{"formula": "gaseous B(OMe)", "case": "name: methoxoboron", "xc": "binary-encounter-Bethe (BEB) theory on Hartree-Fock orbitals with an ωB97M-V threshold", "remark": "not checked against measurements", "maximum of the total ionization cross section σ_ion(E) for electron collisions [Å²]": 5.93, "electron energy at the peak of the ionisation cross section [eV]": 78}
{"formula": "gaseous RhOF", "case": "name: fluorooxorhodium", "xc": "binary-encounter-Bethe (BEB) theory on Hartree-Fock orbitals with an ωB97M-V threshold", "remark": "not checked against measurements; Hartree-Fock's electronic state may differ from DFT's", "maximum of the total ionization cross section σ_ion(E) for electron collisions [Å²]": 7.05, "electron energy at the peak of the ionisation cross section [eV]": 100}
{"formula": "gaseous GaH(NH3)", "case": "name: amminehydridogallium", "xc": "binary-encounter-Bethe (BEB) theory on Hartree-Fock orbitals with an ωB97M-V threshold", "remark": "not checked against measurements", "maximum of the total ionization cross section σ_ion(E) for electron collisions [Å²]": 7.46, "electron energy at the peak of the ionisation cross section [eV]": 63}
{"formula": "gaseous N2H2", "case": "name: diazene", "xc": "binary-encounter-Bethe (BEB) theory on Hartree-Fock orbitals with an ωB97M-V threshold", "maximum of the total ionization cross section σ_ion(E) for electron collisions [Å²]": 4.09}